DFT results

Q: What does HSE06 give for Cs6K6Ge8Ta6Si4O45 (P1)?
A: The theoretical band gap is 4.8 eV.

Task: estimate the HSE06+D3 result for SbAsTe3 (C2/m) (remark: without spin-orbit coupling).
Answer: theoretical band gap 0.1 eV